aluminum chromium oxide AlCr2O5 (space group No. 15)
functional: GGA-PBE
formation energy per atom: -2.23 eV per atom

NiAs-type MoN
functional: GGA-PBE
formation energy per atom: -0.39 eV per atom
measured: MoN (phase not stated): formation enthalpy = -17 kcal/mol

YOI (space group No. 166)
functional: HSE06+D3
formation energy per atom: -2.91 eV per atom

As3O4F (space group No. 1)
functional: r2SCAN+rVV10
formation energy per atom: -1.45 eV per atom